First-principles data

We ran HSE06 hybrid DFT on ordered In$_{0.625}$Ga$_{0.125}$Al$_{0.25}$P$_{0.75}$Sb$_{0.25}$ [Pm, #6] (remark: doubtful: it includes the strain energy of another functional's geometry) and found that its E$_{mix}$ (ref. In$_3$AlP$_3$Sb and Ga$_3$AlP$_3$Sb, both R3m) is 17.51 meV atom⁻¹.